When the (10-10) surface of Sc3Zn4Si2 (space group P-62m) (16.7 Å film) is calculated with PBEsol, the surface formation energy is 1.71 J/m². When the (010) surface of CuCdAlTe3 (space group Cm) (8.7 Å film) is calculated with PET-OMat-S (machine-learned potential), the surface formation energy is 0.25 J/m². When the Hf2Nb3TiC6 (100) surface (space group C2/m, No. 12) (9.5 Å thick film) is calculated with HSE06 (remark: doubtful: it includes the strain energy of another functional's geometry), the surface formation energy is 3.72 J/m². We ran OFR2 on the Ti6TaIn5 (010) surface (space group Cmmm, No. 65) (19.7 Å thick film) (remark: doubtful: it includes the strain energy of another functional's geometry) and found that its surface formation energy is 1.35 J/m². We ran PET-MAD-S 1.6+D3(BJ) (machine-learned potential) on the InAl3As3Sb (010) surface (space group Cm, No. 8) (6.3 Å thick film) and found that its surface formation energy is 0.85 J/m². We ran LDA on the Sn5SSe4 (100) surface (space group I4/mmm, No. 139) (8.4 Å thick film) (remark: doubtful: it includes the strain energy of another functional's geometry) and found that its surface formation energy is 0.49 J/m². We ran PBEsol on the TiCoGe (10-10) surface (space group P63mc, No. 186) (3.4 Å thick film) and found that its surface formation energy is 2.49 J/m². When the (010) surface of Sr2MgPt2Sn3 (space group Cm) (4.4 Å film) is calculated with r2SCAN, the surface formation energy is 0.90 J/m². We ran r2SCAN+rVV10 on the MgPbSe2 (11-20) surface (space group R3m, No. 160) (10.0 Å thick film) and found that its surface formation energy is 0.54 J/m². We ran r2SCAN on the La5As4Bi (11-20) surface (space group R-3m, No. 166) (4.4 Å thick film) and found that its surface formation energy is 0.92 J/m². When the HfFeP (100) surface (space group Pnma, No. 62) (6.2 Å thick film) is calculated with r2SCAN, the surface formation energy is 2.50 J/m². When the (101) surface of Ba4SnP (space group P4/mmm) (9.1 Å film) is calculated with MACE-MPA-0 (machine-learned potential), the surface formation energy is 0.22 J/m². When the Ni3Cu (010) surface (space group C2/m, No. 12) (4.9 Å thick film) is calculated with PET-OMat-S (machine-learned potential), the surface formation energy is 2.31 J/m². When the (010) surface of Y2ScN3 (space group Immm) (9.5 Å film) is calculated with LDA (remark: doubtful: it includes the strain energy of another functional's geometry), the surface formation energy is 1.27 J/m². We ran r2SCAN+SOC on the HfTiGe (001) surface (space group I4/mmm, No. 139) (22.1 Å thick film) and found that its surface formation energy is 1.88 J/m². When the Ba2PtAs2 (010) surface (space group C2/m, No. 12) (6.4 Å thick film) is calculated with r2SCAN, the surface formation energy is 0.77 J/m². We ran HISS on the YbPd2Si (010) surface (space group Pnma, No. 62) (10.3 Å thick film) (remark: doubtful: it includes the strain energy of another functional's geometry) and found that its surface formation energy is 1.22 J/m². When the YAu (100) surface (space group Cmcm, No. 63) (5.5 Å thick film) is calculated with r2SCAN, the surface formation energy is 1.18 J/m². When the (100) surface of InAl2AsSb2 (space group Imm2) (10.8 Å film) is calculated with HSE06, the surface formation energy is 0.59 J/m². When the TaNiSi (11-20) surface (space group R-3m, No. 166) (7.7 Å thick film) is calculated with LDA (remark: doubtful: it includes the strain energy of another functional's geometry), the surface formation energy is 2.41 J/m². When the La6Co2Ni (10-10) surface (space group P-31m, No. 162) (11.9 Å thick film) is calculated with PET-OMat-S (machine-learned potential), the surface formation energy is 0.76 J/m². When the (100) surface of In5As4Sb (space group Imm2) (4.4 Å film) is calculated with r2SCAN, the surface formation energy is 0.44 J/m². When the ZrTa2WC4 (11-20) surface (space group R3m, No. 160) (6.3 Å thick film) is calculated with MACE-MPA-0 (machine-learned potential), the surface formation energy is 2.58 J/m². We ran PBEsol on the Cd2Zn3S3Se2 (11-20) surface (space group R3m, No. 160) (6.0 Å thick film) and found that its surface formation energy is 0.41 J/m².